Simulation summary

- YNiB4 (Pbam): r2SCAN formation enthalpy -0.57 eV per atom
- Hf4Nb4TlGe8Sb4Te4 (Cmmm, orthorhombic): r²SCAN+rVV10 formation enthalpy -0.56 eV per atom
- Cr2Sn3O8(P2O7)2 (P-1): HSE06 calculated smallest valence-to-conduction band separation at the same k-point 4.01 eV, calculated Eg (with SOC) 3.83 eV
- KCo2Sb2 (I4/mmm): r²SCAN+rVV10 calculated electronic band gap 0.00 eV
- HfWO4 (P21/c): SCAN volume 11.5 Å3/atom
- SrAl2Si3S10 (P4/mcc, tetragonal): r2SCAN volume 25.8 Å3/atom
- ordered KNaBa0.5Sr0.5O2 (P-3m1, trigonal): r2SCAN density 3.69 g/cc, energy above the convex hull of competing phases 89 meV/atom, energy of cohesion 3.72 eV per atom
- SrCa2Pb4S7 (I4/mmm): r²SCAN+rVV10 density 5.66 g/cc, energy above the convex hull of competing phases 21 meV/atom, energy of cohesion 4.30 eV per atom
- CrB-type ThIr: r2SCAN formation enthalpy -1.09 eV per atom
- Pb8Tb18NiI18 (P-3m1, trigonal): r²SCAN+rVV10 (remark: 4f moments left out) maximum local magnetic moment 0.13 μB, magnetic polarization J 0.02 T, modulus of the electron spin polarization P(EF) 45 %, magnetic energy difference ΔE = E_other − EFM (lowest-energy other order) 16 meV per magnetic atom
- potassium trithiostannate (P-1, triclinic): r²SCAN+rVV10 bulk modulus B0 20 GPa
- MnRhB2 (P21/c, monoclinic), (100) surface, slab: large: RPBE RPBE-calculated oxygen adsorption energy ΔE_O* -0.34 eV